With DFT-PBEsol, we obtain for Ti-for-Ni substitution at the Σ9 (221)[1-10] STGB of CsCl-type NiAl (1 solute atom per 0.74 nm²) (remark: not checked against measurements) a solute segregation energy to the energetically preferred site from a substitutional site in bulk NiAl (negative if bound) of -1.17 eV.